Computed values

Crystal & Space group & Theory & Result & measured \\
\hline
TlBiS2 & R-3m & r²SCAN+rVV10 & density 7.41 g/cm^3; signed distance to the hull of all other phases (positive above) -21 meV per atom; energy of cohesion 3.26 eV per atom & - \\
CaCrTeO6 & P-31c & DFT (r2SCAN) & density 4.65 g/cm^3; signed distance to the hull of all other phases (positive above) 17 meV per atom; energy of cohesion 4.81 eV per atom & - \\
ScYSiS & Cmcm & DFT-PBEsol & density 4.24 g/cm^3; signed distance to the hull of all other phases (positive above) -21 meV per atom; density of states at the Fermi level 0.52 per eV per atom & - \\
Ca2NiHfO6 & P21/c & DFT (r2SCAN) & density 6.11 g/cm^3; signed distance to the hull of all other phases (positive above) 51 meV per atom; energy of cohesion 5.96 eV per atom & - \\
sodium oxide NaO & R-3m & DFT (r2SCAN) & density 2.54 g/cm^3; signed distance to the hull of all other phases (positive above) 389 meV per atom; energy of cohesion 2.77 eV per atom; density of states at the Fermi level 0.30 per eV per atom & NaO (P-62m): density 2.55 g/cm³ (293 K) \\
NiAs-type PdTe & - & DFT-PBEsol & density 9.24 g/cm^3; signed distance to the hull of all other phases (positive above) 2 meV per atom; density of states at the Fermi level 0.52 per eV per atom & density 9.18 g/cm³ (kotulskite, nickeline type) \\
Sr3Ca3RhPd2 & Pnma & DFT (r2SCAN) & density 4.44 g/cm^3; signed distance to the hull of all other phases (positive above) 18 meV per atom; energy of cohesion 3.23 eV per atom; density of states at the Fermi level 0.37 per eV per atom & - \\
LiAsTeO6 & R3 & DFT (r2SCAN) & density 4.84 g/cm^3; signed distance to the hull of all other phases (positive above) 15 meV per atom; energy of cohesion 4.00 eV per atom & - \\
monoclinic GaInO3 & C2/m & DFT-PBEsol & density 6.25 g/cm^3; signed distance to the hull of all other phases (positive above) 10 meV per atom & - \\
calcium magnesium selenide Ca3MgSe4 & Pm-3m & r²SCAN+rVV10 & density 3.89 g/cm^3; signed distance to the hull of all other phases (positive above) 46 meV per atom; energy of cohesion 4.48 eV per atom & - \\
zirconium tantalum gallium carbide Zr3Ta2Ga3C & P63/mcm & DFT-PBEsol & density 9.60 g/cm^3; signed distance to the hull of all other phases (positive above) 46 meV per atom; density of states at the Fermi level 0.65 per eV per atom & - \\
manganese tantalum oxide Mn3Ta7O20 & Cmmm & DFT (r2SCAN) & density 8.24 g/cm^3; signed distance to the hull of all other phases (positive above) 22 meV per atom; energy of cohesion 6.95 eV per atom; density of states at the Fermi level 0.09 per eV per atom & - \\
actinium nickel antimonide AcNi2Sb2 & P4mm & DFT (r2SCAN) & density 8.39 g/cm^3; signed distance to the hull of all other phases (positive above) 127 meV per atom; energy of cohesion 4.17 eV per atom; density of states at the Fermi level 0.67 per eV per atom & - \\
Pb3O4H2 & I-4 & vdW-DF-cx & density 6.27 g/cm^3; signed distance to the hull of all other phases (positive above) 39 meV per atom & Pb3O4H2 (P-421c): density 7.41 g/cm³ \\
scandium zirconium nickel hydride Sc3Zr3Ni2H & Cm & DFT (r2SCAN) & density 5.37 g/cm^3; energy of cohesion 4.84 eV per atom; density of states at the Fermi level 0.818 per eV per atom & - \\
orthorhombic Ti4Bi4BaO15 & Cmc21 & DFT (r2SCAN) & density 7.45 g/cm^3; signed distance to the hull of all other phases (positive above) 13 meV per atom; energy of cohesion 5.53 eV per atom & Ti4Bi4BaO15 (bismuth layer structure): density 7.473 g/cm³ (theoretical (X-ray) density) \\